ordered Mg0.5Hg0.5S in Pmc2_1, neutral Mg monovacancy, 32-site supercell, all Δμ = 0 relative to the elemental phases by PBEsol+D3(BJ) (remark: doubtful: it includes the strain energy of another functional's geometry) -> energy of formation 6.02 eV
Y7Pt2Se2 in Imm2 by HSE12 -> electronic density of states near the Fermi level (within about 0.4 eV) 0.510 states/eV per atom
wolframite-type NiWO4, Gd at the W position, substitution level 1/4 by PBEsol+DMFT (remark: not the ground state) -> maximum dynamically screened moment of a d shell in the paramagnetic state 1.770 Bohr magnetons, maximum equal-time d-shell moment 1.841 Bohr magnetons
Ti3NSe in Cmcm, (110) surface, 6.1 Å film by r²SCAN -> workfunction 3.59 eV
Li3AgHg2Si2Se8 in P1 by PBEsol -> effective mass of electrons 0.17 m0
Hf2ZrIrN in Cmcm, Ru at the Ir position, substitution level 1/6 by OFR2 (remark: doubtful: it includes the strain energy of another functional's geometry) -> substitution energy E_sub 0.98 eV
PtPd3Te4Se4 in Cm by r2SCAN+D3(BJ) -> computed electronic band gap 0.00 eV
WMo4Si3 in I4/mcm, (101) surface, 4.4 Å film by r²SCAN -> electronic density of states near the Fermi level (within about 0.2 eV) 0.755 states/eV per atom
orthorhombic Fe3B in Pnma by PBEsol -> average volume per atom 9.3 Å³ per atom
Be17Hf2 in R-3m, Ta substituting for Hf, 1 in 4 by r²SCAN -> substitution energy E_sub 0.47 eV
ordered Ta0.1875Nb0.8125 in Amm2, neutral antisite Nb on the Ta sublattice (next to 6 Nb and 2 Ta), 32-atom simulation cell, Ta-rich chemical potentials by r2SCAN+SOC (remark: doubtful: it includes the strain energy of another functional's geometry) -> energy of formation -0.01 eV
NbNiGe in Pnma by r²SCAN -> lattice parameter a 6.297 Å, cell parameter along the b axis 3.755 Å, cell parameter along the c axis 7.173 Å, ρ 8.782 g/cm^3, average nearest-neighbour interatomic distance 2.448 Å, minimum distance between any two atoms 2.332 Å
InGaZnO4 in R3m, Fe substituting for In, 1 in 4 by HSE06 -> computed maximum gap around the Fermi energy 3.135 eV, computed E_gap (HOMO-LUMO) 3.135 eV, total spin moment ms of the cell 5 Bohr magnetons, maximum spin magnetic moment on a single atom 4.235 Bohr magnetons [expt.: undoped InGaZnO4 (R-3m): band gap 3.5 eV (single crystal)]
WP4 in C2/c, (001) face, 8.1-Å-thick slab by PBEsol -> surface formation energy 1.21 J/m^2
La3GeN in P4/mbm by rev-vdW-DF2 -> electronic density of states near the Fermi level (within about 0.2 eV) 0.860 states/eV per atom
WMoGeSi3 in Cmcm, (010) face, 7.9-Å-thick slab by HSE06 -> computed electronic band gap 0.00 eV